PbSi2O6 (P-31m, No. 162)
functional: r²SCAN+rVV10
bulk elastic modulus: 224 GPa

LaPt3Se4(221) slab (Pm-3n, No. 223)
functional: LDA
surface energy σ: 0.83 J m-2

MnMoO4 (Cmcm)
functional: r²SCAN
largest atom-resolved magnetic moment: 4.07 μB
magnetisation μ0M: 0.00 T
magnetic energy difference ΔE = E_other − EFM (lowest-energy other order): -21 meV per magnetic atom

scheelite LuNbO4
functional: r²SCAN
net magnetization: 0.00 μB/atom